Computed values

Crystal  Space group  Case  Functional  Result
Ni₁₆Ge₁₅Te  Amm2  dilute Te dopant  DFT-r2SCAN  dopant heat of solution ΔH_sol 0.28 eV; enthalpy of solution of the dopant at saturation 0.41 eV; solute misfit volume ΔV 7.8 Å3; binding energy of the impurity-vacancy pair 0.36 eV
SiAs₄Se₈(311)  F4̄3m  -  r2SCAN+rVV10  surface energy per unit area 0.31 J m-2